According to r2SCAN shifted to the HSE06 gap with spin–orbit coupling, PbMgSi2O6 (C2/c) has a refractive index at long wavelengths of 1.86, an electronic permittivity of 3.46, a refractive index at 589 nm of 1.89, a birefringence at long wavelengths of 0.066, a birefringence at 589 nm of 0.073 and a Abbe number of 36.
According to r2SCAN shifted to the HSE06 gap, Na2HAt (P4/nmm) has a refractive index at long wavelengths of 1.90, an electronic permittivity of 3.61, a refractive index at 589 nm of 1.97, a birefringence at long wavelengths of 0.004, a birefringence at 589 nm of 0.008 and a Abbe number of 17.
At the r2SCAN+rVV10 shifted to the HSE06 gap level, AsSeI (P2_1/c) shows a refractive index at long wavelengths of 3.05, an electronic permittivity of 9.33, a refractive index at 589 nm of 3.68, a birefringence at long wavelengths of 0.546, a birefringence at 589 nm of 1.119 and an onset of direct absorption at 1 per μm of 2.15 eV.
At the r2SCAN+rVV10 shifted to the HSE06 gap level, KScP2S6 (Fdd2) shows a refractive index at long wavelengths of 2.11, an electronic permittivity of 4.43, a refractive index at 589 nm of 2.20, a birefringence at long wavelengths of 0.144, a birefringence at 589 nm of 0.171 and a Abbe number of 15.
According to r2SCAN+U+rVV10 shifted to the HSE06 gap, Rb3Mn2PdCl9 (P-3m1) has a refractive index at long wavelengths of 1.95, an electronic permittivity of 3.81, a refractive index at 589 nm of 2.14, a birefringence at long wavelengths of 0.019, a birefringence at 589 nm of 0.074 and an onset of direct absorption at 1 per μm of 2.39 eV.
At the r2SCAN shifted to the HSE06 gap level, BaC2O4 (P-1) shows a refractive index at long wavelengths of 1.65, an electronic permittivity of 2.73, a refractive index at 589 nm of 1.67, a birefringence at long wavelengths of 0.297, a birefringence at 589 nm of 0.315 and a Abbe number of 52.
According to r2SCAN+rVV10 shifted to the HSE06 gap, C3H6N7NaO2 (C2/c) has a refractive index at long wavelengths of 1.65, an electronic permittivity of 2.73, a refractive index at 589 nm of 1.68, a birefringence at long wavelengths of 0.361, a birefringence at 589 nm of 0.388 and a Abbe number of 37.
At the r2SCAN+rVV10 shifted to the HSE06 gap level, CsPuH2Cl8 (P-1) shows a refractive index at long wavelengths of 1.85, an electronic permittivity of 3.43, a refractive index at 589 nm of 1.95, a birefringence at long wavelengths of 0.066, a birefringence at 589 nm of 0.077 and an onset of direct absorption at 1 per μm of 2.69 eV.
According to r2SCAN shifted to the HSE06 gap, K3Ag(SO4)2 (P-3m1) has a refractive index at long wavelengths of 1.59, an electronic permittivity of 2.54, a refractive index at 589 nm of 1.61, a birefringence at long wavelengths of 0.018, a birefringence at 589 nm of 0.020 and a Abbe number of 74.
According to r2SCAN shifted to the HSE06 gap, ordered Ge0.25Si0.75 (P-4m2) has a refractive index at long wavelengths of 3.40, an electronic permittivity of 11.6, a refractive index at 589 nm of 3.87, a birefringence at long wavelengths of 0.004, a birefringence at 589 nm of 0.008 and an onset of direct absorption at 1 per μm of 2.79 eV.
According to r2SCAN+rVV10 shifted to the HSE06 gap, C3H4N6O2 (P21/c) has a refractive index at long wavelengths of 1.76, an electronic permittivity of 3.08, a refractive index at 589 nm of 1.80, a birefringence at long wavelengths of 0.258, a birefringence at 589 nm of 0.270 and a Abbe number of 25.
At the r2SCAN shifted to the HSE06 gap level, ordered Rb0.5K0.5N3 (I422) shows a refractive index at long wavelengths of 1.72, an electronic permittivity of 2.96, a refractive index at 589 nm of 1.76, a birefringence at long wavelengths of 0.390, a birefringence at 589 nm of 0.430 and a Abbe number of 28.
According to r2SCAN+rVV10 shifted to the HSE06 gap, LiBaCeS3 (Cmcm) has a refractive index at long wavelengths of 2.10, an electronic permittivity of 4.40, a refractive index at 589 nm of 2.16, a birefringence at long wavelengths of 0.060, a birefringence at 589 nm of 0.066 and an onset of direct absorption at 1 per μm of 3.06 eV.
At the r2SCAN+rVV10 shifted to the HSE06 gap level, Y(NH3)(BH4)3 (Cmc2_1) shows a refractive index at long wavelengths of 1.66, an electronic permittivity of 2.76, a refractive index at 589 nm of 1.69, a birefringence at long wavelengths of 0.026, a birefringence at 589 nm of 0.029 and a Abbe number of 40.
At the r2SCAN+rVV10 shifted to the HSE06 gap level, VO(PO4) (P4/nmm) shows a refractive index at long wavelengths of 2.04, an electronic permittivity of 4.16, a refractive index at 589 nm of 2.13, a birefringence at long wavelengths of 0.060, a birefringence at 589 nm of 0.116 and a Abbe number of 15.
According to r2SCAN+rVV10 shifted to the HSE06 gap, Ca6TeSe5 (C2/m) has a refractive index at long wavelengths of 2.28, an electronic permittivity of 5.22, a refractive index at 589 nm of 2.40, a birefringence at long wavelengths of 0.000, a birefringence at 589 nm of 0.001 and a Abbe number of 14.